Calculated properties

formula & system & method & donor level below the CBM [eV] & acceptor energy level EA measured from the top of the valence band [eV] & depth of the deepest CTL from the closest band edge [eV] & defect luminescence band maximum [eV] & defect capture barrier Eb (classical) [eV] \\
\hline
beta-cadmium diphosphide & substitutional tin impurity at the phosphorus site (SnP) & r2SCAN, against HSE06's band edges & 1.73 & 0.94 & 0.94 & 1.04 & 1.71 \\